In₂AlGaAs₃Sb (space group Pmm2)
functional: DFT (LDA)
energy of mixing from In2Ga2As3Sb and In2Al2As3Sb in the Pmm2 structure: -8.669 meV/atom